Calculated properties

We ran HSE06 hybrid DFT on a Ba3LaO4(010) slab in #31 (7.6-Å-thick slab) and found that its density of electronic states g(E) within roughly 0.2 eV on either side of the Fermi level is 0.220 states/eV per atom.